DFT results

1. InGaZnO4 (amorphous, surface OH: 6.9 nm⁻²), band of the bend of OH bonded to Ga (the higher in wavenumber of 2 such; one mode per cell) at the reacting site after the step O-H* + O-AlMe2* → (O)2AlMe* + CH4 (earlier: AlMe3 monomer binds at O-H and loses Me as CH4), simulation cell of 1.2 nm²: r2SCAN+rVV10 (remark: not checked against measurements; one small patch, and a learned potential made the glass; noisy force constants; the product may have lower forms) infrared intensity I⊥ (per cell, field perpendicular to the surface plane) 26 km/mol
2. SiO2 (amorphous, surface OH: 4.1 nm⁻²), band of the bend of OH bonded to Si (mixed with the Si-O stretch of OH bonded to Si; the lower in wavenumber of 2 such; 3 modes per cell) at the reacting site after the step O-H* + HfCl4 → O-HfCl3* + HCl, simulation cell of 1.5 nm²: GGA-PBEsol (remark: not checked against measurements; one small patch, and a learned potential made the glass; the product may have lower forms; rough, from few k-points) total in-plane IR intensity per cell (both components added) 1000 km/mol
3. otherwise H-terminated Si(110), band of the Ge-C stretch of CH3 bonded to Ge (one mode per cell) at the reacting site before the step CH3* + H* → CH4(g) (at two bonded surface atoms (Ge-CH3 and Ge-H)), simulation cell of 1.3 nm²: r2SCAN+rVV10 (remark: not checked against measurements) infrared intensity I⊥ (per cell, field perpendicular to the surface plane) 2.2 km/mol
4. Mo(110) covered by half a monolayer of O in 3-fold hollow sites with (2×1) periodicity, band of the bend of OH bonded to three Mo (mixed with the Mo-O stretch of OH bonded to three Mo; the lower in wavenumber of 2 such; one mode per cell) at the reacting site after the step H2O → OH* + H* (H2O dissociates at a bond to H), simulation cell of 1.1 nm²: r2SCAN+rVV10 (remark: not checked against measurements; the product may have lower forms) infrared intensity I⊥ (per cell, field perpendicular to the surface plane) 4.9 km/mol